{"formula": "Hf3Se8Ti", "sg": "P-3m1, No. 164", "xc": "optPBE-vdW", "formation energy [eV per atom]": -1.31}
{"formula": "Sc6IrSb2", "sg": "P-62m", "xc": "r²SCAN", "formation energy [eV per atom]": -0.90}
{"formula": "ZnGeN2", "sg": "I-42d", "xc": "HSE06", "remark": "doubtful: two programs disagree under PBEsol", "formation energy [eV per atom]": -0.29}
{"formula": "CuFeO3", "sg": "R-3, No. 148", "xc": "HSE06", "remark": "not the ground state; doubtful: it includes the strain energy of another functional's geometry", "formation energy [eV per atom]": -0.77}
{"formula": "MgS4SeZn4", "sg": "Imm2, No. 44", "xc": "r²SCAN", "formation energy [eV per atom]": -1.09}
{"formula": "BaPd2Sr2", "sg": "Cmc21, No. 36", "xc": "mBEEF", "remark": "doubtful: it includes the strain energy of another functional's geometry", "formation energy [eV per atom]": -0.53}
{"formula": "ZrTaC2", "sg": "P4/nmm", "xc": "r2SCAN+SOC", "remark": "doubtful: it includes the strain energy of another functional's geometry", "formation energy [eV per atom]": -0.90}
{"formula": "FeNi3V2Zn6", "sg": "I4mm, No. 107", "xc": "r²SCAN", "remark": "doubtful", "formation energy [eV per atom]": -0.13}